First-principles data

[HSE06-D3//r2SCAN+rVV10] WCl₅ adsorbed on the hydroxylated (010) surface of β-Ga₂O₃ bearing 5.8 terminal OH/nm² and 5.8 bridging OH/nm², coverage 0.73 per nm², intact (remark: not checked against measurements; a bond of the surface opens): adsorption energy (negative if bound) = -2.74 eV
[optB88-vdW//rev-vdW-DF2] Ru(tmm)(CO)3 adsorbed on Ru(10-15) precovered with 8.9 NH per nm², 1.69 nm² cell, tmm: trimethylenemethane (remark: the same calculation in rev-vdW-DF2 missed its lab check on clean surfaces): adsorption energy E_ads (negative = bound) = -1.84 eV
[RPBE-D3//r2SCAN+rVV10] Si(OEt)4 adsorbed on hydroxylated bixbyite In2O3(111), with 3.4 bridging OH per nm², coverage 0.56 per nm², intact (remark: not checked against measurements): adsorption energy (negative if bound) = -1.06 eV
[ωB97M-V//r2SCAN+rVV10] XeF2 adsorbed on a free monolayer of WS2, coverage 0.72 per nm², intact (remark: not checked against measurements): adsorption energy (negative if bound) = -0.30 eV